crystal & space group & experiment & method & remark & formation energy [eV per atom] \\
\hline
V-Mo-Al compound V$_2$Mo$_2$Al$_3$ & #166 & - & r²SCAN-L & - & -0.2 \\
Ta-Ir-Ga compound TaIr$_2$Ga & #139 & - & LDA & doubtful: it includes the strain energy of another functional's geometry & -0.6 \\
Co5GeSi4 & P4/m & - & r2SCAN & - & -0.2 \\
In$_3$GaTeS$_3$ & #6 & - & TM & doubtful: it includes the strain energy of another functional's geometry & -0.5 \\
lanthanum yttrium germanide (LaYGe$_3$) & #63 & - & LDA & doubtful: it includes the strain energy of another functional's geometry & -0.8 \\
Mo-Al compound MoAl$_5$ & #155 & - & HSE06 & - & -0.3 \\
Ta-Ru-In compound TaRu$_2$In & #123 & - & r2SCAN & - & -0.4 \\
zirconium rhodium copper silicide (ZrRhCuSi$_2$) & #119 & - & r²SCAN+SOC & - & -0.8 \\
SnGe2Si2 & C2/m & - & r2SCAN & - & 0.1 \\
Au$_3$Te$_6$BrCl$_2$ & #1 & - & r²SCAN+D3(BJ) & - & -0.3 \\
Ba-Ag-Ga compound BaAg$_5$Ga$_2$ & #71 & - & PET-OMAD-S (machine-learned potential) & - & -0.1 \\
La-Ag-Cu compound La$_8$AgCu$_2$ & #12 & - & HSE06 & doubtful: it includes the strain energy of another functional's geometry & -0.1 \\
calcium copper selenide (Ca$_4$CuSe$_5$) & #71 & - & r2SCAN & - & -1.8 \\
rutile TiO$_2$ & - & formation enthalpy -220.1 kcal/mol (rutile) & SevenNet-l3i5 (machine-learned potential) & - & -3.0 \\
yttrium scandium nitride (Y$_2$Sc$_5$N$_7$) & #12 & - & LDA & doubtful: it includes the strain energy of another functional's geometry & -2.3 \\
lanthanum indium scandium oxide (La$_5$InSc$_2$O$_{12}$) & #1 & - & HSE06 & - & -3.4 \\
Ca-Zn-In-Ga compound Ca$_3$Zn$_9$InGa$_2$ & #42 & - & BEEF-vdW & doubtful: it includes the strain energy of another functional's geometry & -0.2 \\
calcium zinc selenide (CaZnSe$_2$) & #65 & - & HSE06 & - & -1.3 \\
titanium vanadium oxide (TiVO$_4$) & #44 & - & HSE06 & doubtful: it includes the strain energy of another functional's geometry & -2.9 \\
La-Ir-Rh-Au compound La$_4$IrRh$_3$Au$_2$ & #8 & - & r²SCAN-L & - & -0.8 \\
calcium antimonide (CaSb) & #194 & - & GAM & - & -0.5 \\
Cu-Zn-Ga compound Cu$_7$Zn$_2$Ga$_2$ & #44 & - & MACE-MPA-0 (machine-learned potential) & - & 0.0 \\
calcium magnesium oxide (Ca$_2$MgO$_3$) & #164 & - & HSE06 & - & -2.8 \\
SnGe4Si & I-4m2 & - & MS1 & doubtful: it includes the strain energy of another functional's geometry & 0.1 \\